First-principles data

formula & symmetry & case & functional & remark & result \\
\hline
an extra V atom in amorphous Si3N4 & - & Fermi level at mid-gap & DD-PBE0 on r²SCAN geometries & not checked against measurements; a learned potential made the glass; no lower charge was tried; the guest binds to a flaw of the glass in some cells & equilibrium charge state 0.00 e \\
additional silver atom in the amorphous InGaZnO4 matrix & - & midgap Fermi level & DD-PBE0 on r²SCAN geometries & not checked against measurements; a learned potential made the glass & equilibrium charge state 1 e \\
additional iridium atom in the amorphous TiSi2O6 matrix & - & midgap Fermi level & HSE06 on r²SCAN geometries & not checked against measurements; a learned potential made the glass & equilibrium charge state 1 e \\
silicon & Fd-3m & Ru substituting for Si at the Lomer dislocation, Burgers vector 1/2⟨110⟩, line along ⟨110⟩, glide plane (001), core structure: 5/7 ring, one defect per 15.4 Å of line & HSE06 on r²SCAN geometries & not checked against measurements; the crystal between the cell's cores is strongly sheared & lowest-formation-energy charge state in the dislocation core, EF at midgap 0.00 e; equilibrium charge state q in the bulk for EF = E_VBM + Eg/2 0.00 e; core-site defect level (0/-1) above bulk Ev 0.68 eV; core-site defect level (-1/-2) above bulk Ev 0.89 eV \\
interstitial Ag impurity in hydrogenated silicon nitride dielectric (amorphous SiN:H, [H] = 20 at.%) & - & midgap Fermi level & r²SCAN+rVV10 on r²SCAN geometries & not checked against measurements; the glass is a bond-switching model; the guest binds to a flaw of the glass in some cells & equilibrium charge state 1 e \\
additional iridium atom in the amorphous ZrO2 matrix & - & midgap Fermi level & r2SCAN meta-GGA & not checked against measurements; a learned potential made the glass & equilibrium charge state 1 e \\
InP & F-43m & Ge on In's site at the P core of the Lomer edge dislocation, Burgers vector 1/2⟨110⟩, line along ⟨110⟩, glide plane (001), core structure: 5/7 ring, one defect per 16.7 Å of line & HSE06 on r²SCAN geometries & not checked against measurements; the crystal between the cell's cores is strongly sheared & lowest-formation-energy charge state in the dislocation core, EF at midgap 1 e; equilibrium charge state q in the bulk for EF = E_VBM + Eg/2 1 e \\
an extra Rh atom in amorphous Al3O3N & - & Fermi level at mid-gap & DD-PBE0 on r²SCAN geometries & not checked against measurements; a learned potential made the glass & equilibrium charge state 1 e \\
additional Ir atom in BPSG containing three B and two P atoms for every 14 Si atoms & - & midgap Fermi level & HSE06 on r²SCAN geometries & not checked against measurements; the glass is a bond-switching model & equilibrium charge state 0.00 e \\
additional zinc atom in the amorphous Na2Si2O5 matrix & - & midgap Fermi level & r²SCAN+rVV10 on r²SCAN geometries & not checked against measurements; a learned potential made the glass & equilibrium charge state 2 e \\
additional potassium atom in the amorphous TeO2 matrix & - & midgap Fermi level & PBEsol on r²SCAN geometries & not checked against measurements; a learned potential made the glass & equilibrium charge state 1 e \\
an extra Be atom in organosilicate glass (SiCOH) with CH2 as a quarter of its bridges & - & Fermi level at mid-gap & HSE06 on r²SCAN geometries & not checked against measurements; the glass is a bond-switching model; no lower charge was tried & equilibrium charge state 0.00 e \\
aluminum arsenide & F-43m & As-site O in the core of the 30° As-core Shockley partial, Burgers vector 1/6⟨112⟩, line along ⟨110⟩, glide plane (111), core structure: glide set, with its core atoms paired along the line, one defect per 16.1 Å of line & HSE06 on r²SCAN geometries & not checked against measurements & lowest-formation-energy charge state in the dislocation core, EF at midgap -1 e; equilibrium charge state q in the bulk for EF = E_VBM + Eg/2 1 e; bulk defect level (+1/0) above Ev 1.41 eV; bulk defect level (0/-1) above Ev 1.45 eV \\
carbon & Fd-3m & W substituting for C at the Lomer dislocation, Burgers vector 1/2⟨110⟩, line along ⟨110⟩, glide plane (001), core structure: 5/7 ring, one defect per 10.1 Å of line & HSE06 on r²SCAN geometries & not checked against measurements; the crystal between the cell's cores is strongly sheared & lowest-formation-energy charge state in the dislocation core, EF at midgap 0.00 e; equilibrium charge state q in the bulk for EF = E_VBM + Eg/2 0.00 e; core-site defect level (+1/0) above bulk Ev 1.38 eV; core-site defect level (0/-1) above bulk Ev 2.81 eV; core-site defect level (-1/-2) above bulk Ev 3.73 eV; bulk defect level (+2/+1) above Ev 0.41 eV \\
gallium arsenide & F-43m & Ge_Ga at the As-core Lomer edge dislocation, Burgers vector 1/2⟨110⟩, line along ⟨110⟩, glide plane (001), core structure: 5/7 ring, one defect per 16.0 Å of line & HSE06 on r²SCAN geometries & not checked against measurements; the crystal between the cell's cores is strongly sheared & stable q (core site, EF 47% of the way from VBM to CBM) 1 e; equilibrium charge state q in the bulk for EF = E_VBM + 47% of Eg 1 e \\
an extra Ti atom in organosilicate glass (SiCOH) with CH2 as a quarter of its bridges & - & Fermi level at mid-gap & r2SCAN meta-GGA & not checked against measurements; the glass is a bond-switching model & equilibrium charge state 1 e \\
GaSb & F-43m & interstitial Cu at the Sb core of the 90° Shockley partial, Burgers vector 1/6⟨112⟩, line along ⟨110⟩, glide plane (111), core structure: glide set, with the double-period reconstruction, one defect per 17.3 Å of line & HSE06 on r²SCAN geometries & not checked against measurements; an electronic state is unsure & lowest-formation-energy charge state in the dislocation core, EF at midgap -3 e; equilibrium charge state q in the bulk for EF = E_VBM + Eg/2 1 e; bulk defect level (+1/-1) above Ev 0.69 eV \\
silicon carbide & P6_3mc & Ge_Si at an a-type edge threading dislocation, polytype 4H, 1/3⟨11-20⟩(1-100) slip system, ξ = [0001], minimum-energy core among those found, linear defect density of 1 per 10.1 Å & HSE06 on r²SCAN geometries & not checked against measurements & lowest-formation-energy charge state in the dislocation core, EF at midgap 0.00 e; equilibrium charge state q in the bulk for EF = E_VBM + Eg/2 0.00 e; core-site defect level (+1/0) above bulk Ev 1.06 eV; core-site defect level (0/-1) above bulk Ev 1.61 eV \\
one Fe interstitial in FSG (SiOF) with 7% F & - & midgap Fermi level & DD-PBE0 on r²SCAN geometries & not checked against measurements; the glass is a bond-switching model & equilibrium charge state 2 e \\
chromium interstitial in hydrogenated SiCN glass, 39 at.% hydrogen & - & midgap Fermi level & r2SCAN meta-GGA & not checked against measurements; the glass is a bond-switching model; no lower charge was tried & equilibrium charge state 0.00 e \\
an extra Rh atom in amorphous Al2SiO5 & - & Fermi level at mid-gap & r²SCAN+rVV10 on r²SCAN geometries & not checked against measurements; a learned potential made the glass & equilibrium charge state 1 e \\
additional rhodium atom in the amorphous CaMgSi2O6 matrix & - & midgap Fermi level & r2SCAN meta-GGA & not checked against measurements; a learned potential made the glass & equilibrium charge state 1 e \\
interstitial In in densified vitreous SiO2 & - & midgap Fermi level & DD-PBE0 on r²SCAN geometries & not checked against measurements; the glass is a bond-switching model & equilibrium charge state 1 e \\
aluminum nitride & P6_3mc & interstitial Ni at the threading screw (c-type) dislocation, screw dislocation, b = [0001], line parallel to b, lowest-energy core configuration found, 1 defect per 10.0 Å of dislocation length & HSE06 on r²SCAN geometries & not checked against measurements & lowest-formation-energy charge state in the dislocation core, EF at midgap 0.00 e; equilibrium charge state q in the bulk for EF = E_VBM + Eg/2 1 e; core-site defect level (+1/0) above bulk Ev 2.37 eV; core-site defect level (0/-2) above bulk Ev 3.73 eV; bulk defect level (+2/+1) above Ev 1.90 eV; bulk defect level (+1/0) above Ev 3.02 eV \\